Au5Ga2Ge2 [C2/m, no. 12], Zn atom occupying a Ga lattice site (Zn_Ga), 1 out of 6 by DFT-PBEsol -> ΔE_sub 0.08 eV
Ti3AuC [Cmcm, no. 63], Si atom occupying a C lattice site (Si_C), 1 out of 6 by MACE-MPA-0 (machine-learned potential) -> ΔE_sub 2.29 eV